Simulation summary

- Fe7Co8Sn (Pm-3m): DFT (r2SCAN) mass per unit volume 8.53 g/cc, signed distance to the hull of all other phases (positive above) 34 meV atom⁻¹, E_coh per atom 4.77 eV per atom, density of states at the Fermi level 0.30 per eV per atom
- Sr3Au2O4 (P4_2/nmc): DFT (r2SCAN) mass per unit volume 7.17 g/cc, signed distance to the hull of all other phases (positive above) 63 meV atom⁻¹, E_coh per atom 4.66 eV per atom